trigonal Ag1 Ga2 Li1 O4 in P3m1, no. 156, 1 + 1 superlattice / DFT (PBEsol) / V/N 12.0 Å³ per atom